First-principles data

orthorhombic Ta₃N₅ in Cmcm, Sc(Ta), Wyckoff position 4c, coordinated by 6 N at an average distance of 2.08 Å
functional: r2SCAN
nearest-neighbor Sc-N distance (charge state +3): 2.09 Å
magnitude of the Sc displacement from its lattice site for defect charge +3: 0.28 Å
nearest-neighbor Sc-N distance (charge state +2): 2.12 Å
magnitude of the Sc displacement from its lattice site for defect charge +2: 0.15 Å